Computed values

formula	space group	case	theory	result
tetragonal lithium oxide (Li2O)	#136	(110)-oriented surface, 12.1 Å film	LDA	conduction band minimum below the vacuum level 1.24 eV
hexagonal niobium selenide (NbSe2)	#187	Ir_{Nb} center (site 1 of 3), 1 in 12	rev-vdW-DF2	average DOS within approximately ±0.4 eV of the Fermi level 0.650 states/eV per atom
(100) orthorhombic MgRb2HF3 surface	#71	8.1 Å film	MS0	conduction band minimum below the vacuum level 0.53 eV
cubic TiFe2Ir intermetallic	#216	V_{Fe}^{0} center (next to 4 Fe and 4 Ti), 32-atom cell	PBEsol	average DOS within approximately ±0.4 eV of the Fermi level 0.608 states/eV per atom; DOS spin polarization near EF -19.55 %; total spin moment ms of the cell 36.69 μ_B; largest atomic spin magnetic moment 2.865 μ_B
tetragonal barium bismuth niobium oxide (Ba2BiNbO6)	#87	Nb_{Bi}^{0} center, 40-atom cell, from the pure elements	PBEsol	energy of formation -2.45 eV
orthorhombic magnesium copper nickel germanide (Mg2CuNiGe2)	#72	(010)-oriented surface, 18.5 Å film	r2SCAN	average DOS within approximately ±0.2 eV of the Fermi level 0.484 states/eV per atom
tetragonal VW8 intermetallic	#139	(100)-oriented surface, 14.1 Å film	HSE06	average DOS within approximately ±0.2 eV of the Fermi level 0.528 states/eV per atom
monoclinic MoWSSe3	#10	-	HSE06+D3	calculated Eg (direct) 1.753 eV
rhombohedral gallium telluride (Ga7Te10)	#155	V_{Ga}^{0} center (site 3 of 3), 34-atom cell, Ga-rich	r2SCAN	energy of formation 1.97 eV
(010) monoclinic Ga2PAs surface	#11	17.6 Å film	HSE06	average nearest-neighbor distance 2.344 Å; extent of the slab's atomic coordinates along the surface normal 16.29 Å; shortest nearest-neighbor distance 2.281 Å
rhombohedral indium aluminum antimonide (In3Al2Sb5)	#160	(11-20)-oriented surface, 6.8 Å film	PBEsol	ionization potential (IP) 4.75 eV
tetragonal TiPt6Ga intermetallic	#123	Fe_{Pt} center (next to 2 Ga, 8 Pt and 2 Ti), 1 in 24	PBEsol	substitutional energy 0.62 eV